Simulation summary

| formula | functional | remark | thermodynamic threshold (T = 0 K) [eV] |
|---|---|---|---|
| the gas-phase dissociative ionization e⁻ + SiMeI3 → SiI3 + CH3⁺ + 2 e⁻ | B2GP-PLYP-D3(BJ)//ωB97X-D3(BJ) | not checked against measurements | 13.30 |
| gas-phase ion-pair dissociation e⁻ + AsClBr2 → AsClBr⁺ + Br⁻ + e⁻ | ωB97M-V//ωB97X-D3(BJ) | not checked against measurements | 7.74 |
| the gas-phase dissociative electron attachment e⁻ + TiCl4(SMe2) → TiCl4⁻ + Me2S | r2SCAN-D4//ωB97X-D3(BJ) | not checked against measurements | -1.93 |
| free-electron attachment to vapor-phase NI2 releasing one iodine atom and leaving NI⁻ as a loosely bound adduct of its fragments | PBE0-D3(BJ)//ωB97X-D3(BJ) | not checked against measurements | -0.02 |
| the gas-phase ion-pair formation e⁻ + GeCl3(OCH2CF3) → GeCl2(OCH2CF3)⁺ (rearranged) + Cl⁻ + e⁻ | ωB97M-V//ωB97X-D3(BJ) | not checked against measurements | 8.16 |
| the gas-phase dissociative electron attachment e⁻ + Nb(NtBu)Br → NbBr + NtBu⁻ | PBE0-D3(BJ)//ωB97X-D3(BJ) | not checked against measurements | 5.07 |
| gas-phase dissociative ionization e⁻ + SbH2Ph → SbHPh + H⁺ + 2 e⁻ | CCSD(T)//ωB97X-D3(BJ) | not checked against measurements | 16.31 |
| the gas-phase ion-pair formation e⁻ + BH2(PH3) → BH(PH3)⁺ + H⁻ + e⁻ | B2GP-PLYP-D3(BJ)//ωB97X-D3(BJ) | not checked against measurements | 10.54 |